| Compound | Symmetry | System | Functional | Remark | Result |
|---|---|---|---|---|---|
| hexagonal AgCu₇ | P-6m2, No. 187 | - | WC | - | near-Fermi-level density of states (DOS, window half-width ≈ 0.2 eV) 0.323 states/eV per atom |
| ZrVSe4 | P2/m | - | SCAN | - | near-Fermi-level density of states (DOS, window half-width ≈ 0.2 eV) 0.334 states/eV per atom; spin polarization near the Fermi level 61.86 %; maximum local spin moment 1.493 Bohr magnetons |
| tetragonal RuCuAl₂ | P4/mmm, No. 123 | - | DFT (LDA) | - | near-Fermi-level density of states (DOS, window half-width ≈ 0.2 eV) 0.297 states/eV per atom; mean Fermi velocity ⟨v_F⟩ 6.556 10⁵ m/s |
| orthorhombic In₃B₂PAs₄ | Imm2, No. 44 | - | DFT-r2SCAN | - | near-Fermi-level density of states (DOS, window half-width ≈ 0.2 eV) 0.029 states/eV per atom |
| orthorhombic Cr₂Fe | Cmcm, No. 63 | - | DFT-PBEsol | - | near-Fermi-level density of states (DOS, window half-width ≈ 0.2 eV) 1.047 states/eV per atom; spin polarization near the Fermi level 27.63 %; maximum local spin moment 1.771 Bohr magnetons; energy difference ΔE with respect to the Fmmm phase 45.29 meV atom⁻¹ |
| tetragonal CaMnAlIn₂ | P4/mmm, No. 123 | - | rMS-RPBEl | not the ground state; doubtful | near-Fermi-level density of states (DOS, window half-width ≈ 0.2 eV) 0.314 states/eV per atom |
| cubic Zn₆NPBi₂ | Fm-3m, No. 225 | - | DFT-HSE06 | doubtful | near-Fermi-level density of states (DOS, window half-width ≈ 0.2 eV) 0.208 states/eV per atom |
| Hf2TiO | Cc | - | DFT-HSE06 | - | near-Fermi-level density of states (DOS, window half-width ≈ 0.2 eV) 0.237 states/eV per atom; G_VRH 80.14 GPa; aggregate Young's modulus Y (VRH) 206.0 GPa; polycrystalline Poisson's ratio ν (Hill average) 0.285; longitudinal sound velocity v_l (polycrystalline) 4.942 km/s; polycrystalline transverse sound velocity 2.711 km/s |
| PdInSb4 | P4/mmm | - | DFT-HSE06 | - | near-Fermi-level density of states (DOS, window half-width ≈ 0.2 eV) 0.384 states/eV per atom |
| Y2VCo2 | Immm | - | DFT-PBEsol | - | near-Fermi-level density of states (DOS, window half-width ≈ 0.2 eV) 1.126 states/eV per atom |
| rhombohedral In₂Ga₂AsSb₃ | R-3m, No. 166 | - | DFT (LDA) | doubtful | near-Fermi-level density of states (DOS, window half-width ≈ 0.2 eV) 0.581 states/eV per atom |
| tetragonal Cu₄Si | I4/m, No. 87 | +0.5% [110] uniaxial strain | DFT-PBEsol | - | near-Fermi-level density of states (DOS, window half-width ≈ 0.2 eV) 0.259 states/eV per atom; strain energy 0.139 meV atom⁻¹; uniaxial normal stress (compression negative) 0.724 GPa |
| Sn2ZrS3Te3 | P3m1 | - | PBEsol+SOC | - | near-Fermi-level density of states (DOS, window half-width ≈ 0.2 eV) 0.291 states/eV per atom |
| MnNi5P | P4/mmm | - | DFT-r2SCAN | - | near-Fermi-level density of states (DOS, window half-width ≈ 0.2 eV) 0.508 states/eV per atom; spin polarization near the Fermi level 12.57 %; maximum local spin moment 3.711 Bohr magnetons |
| trigonal NbCo₂Cu₃Al₂ | P3m1, No. 156 | - | TM | - | near-Fermi-level density of states (DOS, window half-width ≈ 0.2 eV) 0.688 states/eV per atom |
| tetragonal Pb₂SnZnTe₄ | P4/mmm, No. 123 | - | DFT-PBEsol | - | near-Fermi-level density of states (DOS, window half-width ≈ 0.2 eV) 0.232 states/eV per atom |
| tetragonal TiCo₂Al₅ | I4/mmm, No. 139 | - | DFT-r2SCAN | - | near-Fermi-level density of states (DOS, window half-width ≈ 0.2 eV) 0.448 states/eV per atom; G_VRH 103.9 GPa; aggregate Young's modulus Y (VRH) 250.3 GPa; c11 267.4 GPa; c12 80.66 GPa; c13 89.24 GPa |
| hexagonal HfNiAl | P-62m, No. 189 | -3.6% [1-100] uniaxial strain | DFT-r2SCAN | - | near-Fermi-level density of states (DOS, window half-width ≈ 0.2 eV) 0.460 states/eV per atom; uniaxial normal stress (compression negative) -3.179 GPa |
| CuAl8 | I4/mmm | on the lattice of NbAl8 | DFT-HSE06 | - | near-Fermi-level density of states (DOS, window half-width ≈ 0.2 eV) 0.295 states/eV per atom |
| Ta2Cr3C2N3 | P3m1 | -0.75% biaxial strain in the (0001) plane | DFT-r2SCAN | - | near-Fermi-level density of states (DOS, window half-width ≈ 0.2 eV) 0.232 states/eV per atom; strain energy 2.589 meV atom⁻¹; direction-averaged in-plane stress σ_ip (positive for tension) -5.697 GPa |
| orthorhombic Ru₂NiSn₃ | Cmmm, No. 65 | - | DFT-HSE06 | - | near-Fermi-level density of states (DOS, window half-width ≈ 0.2 eV) 0.418 states/eV per atom |
| Sb3S4 | R-3m | - | vdW-DF3-opt2 | - | near-Fermi-level density of states (DOS, window half-width ≈ 0.2 eV) 0.392 states/eV per atom |
| tetragonal BaMgCu | P4/nmm, No. 129 | (001) biaxial strain, ε = +1% | DFT-PBEsol | - | near-Fermi-level density of states (DOS, window half-width ≈ 0.2 eV) 0.779 states/eV per atom; direction-averaged in-plane stress σ_ip (positive for tension) 0.139 GPa |
| tetragonal Ti₅MoCu₂ | I4/mmm, No. 139 | - | DFT-r2SCAN | - | near-Fermi-level density of states (DOS, window half-width ≈ 0.2 eV) 1.263 states/eV per atom |